Computed values

With PET-OMat-S (machine-learned potential), we obtain for hexagonal Hf4NiGaN2 (P-6m2, #187) a lowest optical phonon at the zone centre (negative if imaginary) of 51.17 cm⁻¹.
With PET-OMat-S (machine-learned potential), we obtain for orthorhombic TiBi2 (Pnma, #62) a lowest optical phonon at the zone centre (negative if imaginary) of 46.40 cm⁻¹.
When Bi (trigonal, R-3m) is measured, the bulk modulus is 32.5 GPa (single crystal, 300 K, Reuss value derived from single-crystal elastic constants). Calculations on tetragonal Bi (I4/mmm, #139) with PET-MAD-S 1.6 (machine-learned potential) yield a bulk modulus of 56 GPa.
Calculations on Ca2NiN2 (I4/mmm) with HSE yield a largest spin moment on one atom of 1.248 μB.